First-principles data

Ti3TaN (Pm-3m), C substituting for N, 1 in 8
functional: DFT-LDA
remark: doubtful: it includes the strain energy of another functional's geometry
substitutional energy: 3.42 eV